We ran ωB97X-D3(BJ) on gaseous nBu⁻ (singlet, anion of: butyl radical) (remark: the ion is at best metastable) and found that its least positive Hirshfeld partial charge among the CH2 groups is -0.64 e, its most positive Hirshfeld fragment charge of any CH2 unit is -0.11 e and its net Hirshfeld charge on the CH3 fragment is -0.08 e.

We ran ωB97X-D3(BJ) on gaseous pyrrolidine and found that its least positive Hirshfeld partial charge among the CH2 groups is 0.00 e, its most positive Hirshfeld fragment charge of any CH2 unit is 0.06 e and its net Hirshfeld charge on the NH fragment is -0.11 e.

When gaseous c-C4H8⁺ (doublet, cation of: cyclobutane) is calculated with ωB97X-D3(BJ), the least positive Hirshfeld partial charge among the CH2 groups is 0.22 e, the most positive Hirshfeld fragment charge of any CH2 unit is 0.28 e, the lowest Hirshfeld spin population among the CH2 groups is 0.22 and the max. Hirshfeld spin population per CH2 group is 0.28.